DFT results

1. alpha-Al2O3, In_{Al}, charge 0: r2SCAN (remark: such values missed their lab check, which had only other elements) Al 2p binding energy shift relative to defect-free bulk in the initial-state approximation (single atom 2.8 Å from the defect centre) 0.01 eV, Al 2p ΔBE (initial state, defective minus perfect crystal, 3-atom average at 2.9 Å from the defect center) 0.04 eV, Al 2p ΔBE (initial state, defective minus perfect crystal, 2-atom average at 3.2 Å from the defect center) -0.04 eV, Al 2p binding energy shift relative to defect-free bulk in the initial-state approximation (single atom 3.7 Å from the defect centre) 0.07 eV